First-principles data

Calculations on ordered CaMgSi0.25Ge0.75 (I4mm, #107) with PBEsol yield an energy of mixing from CaMgGe and CaMgSi in the P4/nmm structure of 0.027 meV/atom.